compound; space group; system; method; remark; result
CaCuP; P63/mmc; Zn substituting for Cu, 1 in 8; r2SCAN; doubtful; DOS within ~0.4 eV of E_F 0.206 states/eV per atom
NbN; -; film, in (10-10) orientation,, around 8 Å in thickness; r²SCAN+SOC; -; calculated band-gap energy 0.0 eV
Cd2GeSiO6; R3; -; PBEsol; -; "crystallographic density D_x 6.416 g/cc; ⟨d_NN⟩ 1.897 Å; lattice parameter along the a axis 5.019 Å; c-axis lattice parameter 15.01 Å; mean Cd–neighbor distance (3 nearest neighbors) 2.188 Å"
HfTi2Nb3C6; C2/m; -; PW91; doubtful: it includes the strain energy of another functional's geometry; E_form -0.8 eV/atom
Ga2AlP2As(11-20) slab; P3m1; 5.9 Å thick film; r2SCAN; -; surface energy per unit area 0.9 J m-2
TiGe3O8; P3m1; -; PBEsol; -; "crystallographic density D_x 2.509 g/cc; ⟨d_NN⟩ 1.731 Å; lattice parameter along the a axis 5.679 Å; c-axis lattice parameter 9.334 Å; mean Ti–neighbor distance (4 nearest neighbors) 1.787 Å; mean Ge–neighbor distance (4 nearest neighbors) 1.728 Å"
Ni3SnPbS2; R-3m; -; r2SCAN; doubtful: differences from other cells or methods may come from unequal k-meshes, smearings or other settings; frequency of the highest optical mode at Γ in the computed cell 369.3 cm⁻¹
Co3Au; Pm-3m; -; PBEsol; -; "alloy formation energy referenced to the Fm-3m phases of gold and cobalt 149.5 meV/atom; Poisson's ratio from the Hill-averaged bulk and shear moduli 0.286; polycrystalline P-wave velocity 5.213 km s⁻¹; shear sound speed (polycrystalline) 2.853 km s⁻¹; θ_D from elastic constants 412.6 K"
Sc2InN3; P2_1/m; neutral missing indium atom (v_{In}), cell size N_atoms = 24; PBEsol; -; "mean outward NN displacement Δr around the defect 0.092 Å; largest host-atom relaxation distance 0.110 Å"
HfV2H4; I4_1/a; -; PBE; -; "lattice parameter along the a axis 5.427 Å; c-axis lattice parameter 7.850 Å; crystallographic density D_x 8.172 g/cc; ⟨d_NN⟩ 1.834 Å; mean Hf–neighbor distance (8 nearest neighbors) 2.043 Å"
NaLaZrTiO6; P2/m; -; PBE; -; "crystallographic density D_x 5.124 g/cc; ⟨d_NN⟩ 2.107 Å; lattice parameter along the a axis 5.508 Å; b 4.081 Å; c-axis lattice parameter 5.723 Å; conventional unit-cell parameter β 90.34 deg"
NiTe2; C2/m; Cr substituting for Ni, under -0.75% of biaxial strain in the (10-10) plane, 1 in 8; rev-vdW-DF2; -; "lattice parameter along the a axis 6.874 Å; b 3.808 Å; c-axis lattice parameter 5.083 Å; average nearest-neighbor distance at the 6-coordinate dopant site 2.652 Å; change in cell volume per atom 0.931 %"